Simulation summary

At the DFT (PBE) level, Mo3ReS5Se3 (Pm) (-1.5% biaxial strain in the (001) plane) (remark: doubtful: the cell may not be fully relaxed) shows a density of states within about 0.4 eV of the Fermi level of 0.257 states/eV per atom. According to r2SCAN meta-GGA, trigonal VSn3S7Se (P3m1, trigonal) (+2% equibiaxial strain in (0001), other strain components zero) has a density of states within about 0.4 eV of the Fermi level of 0.263 states/eV per atom, a spin polarisation near the Fermi level of 79.80 % and a largest spin moment on one atom of 1.497 μB. At the TPSS level, monoclinic HfTiSiGe (Pm, monoclinic) shows a density of states within about 0.4 eV of the Fermi level of 0.527 states/eV per atom. According to DFT (PBEsol), SrSnSb (R3) has a density of states within about 0.4 eV of the Fermi level of 0.427 states/eV per atom. At the DFT (PBEsol) level, orthorhombic CoNi4Si10 (Immm, orthorhombic) shows a density of states within about 0.4 eV of the Fermi level of 0.223 states/eV per atom. According to optB88-vdW, orthorhombic NbRu2IrO8 (Imm2, orthorhombic) (pressurized to 5 GPa) has a density of states within about 0.4 eV of the Fermi level of 0.469 states/eV per atom. At the DFT (PBE) level, hexagonal La7Co3 (P63mc, hexagonal) (constrained to the La7Pd3 lattice) shows a density of states within about 0.4 eV of the Fermi level of 1.292 states/eV per atom. According to DFT-LDA, orthorhombic Mn2FeNi9 (Cmmm, orthorhombic) has a density of states within about 0.4 eV of the Fermi level of 1.014 states/eV per atom, a spin polarisation near the Fermi level of 2.08 % and a largest spin moment on one atom of 2.889 μB. At the DFT-LDA level, monoclinic Ta4WMo3N8 (C2/m, monoclinic) ((010)-plane biaxial strain: +1.5%) shows a density of states within about 0.4 eV of the Fermi level of 0.418 states/eV per atom. At the DFT (PBE) level, pyrochlore Nd2Ir2O7 ((001)-plane biaxial strain: +4.5%) (remark: doubtful: the average over energy may be far from the value at the Fermi level itself, and can even change the other way) shows a density of states within about 0.4 eV of the Fermi level of 0.931 states/eV per atom and a spin polarisation near the Fermi level of 51.47 %. At the r2SCAN meta-GGA level, monoclinic TiMo2SnS8 (C2/m, monoclinic) (uniaxial strain ∥ [100]: +2.25%) shows a density of states within about 0.4 eV of the Fermi level of 0.463 states/eV per atom. At the r2SCAN+D3(BJ)-ATM+SOC level, trigonal Zr8Mo4CN3 (P-3m1, trigonal) shows a density of states within about 0.4 eV of the Fermi level of 0.893 states/eV per atom.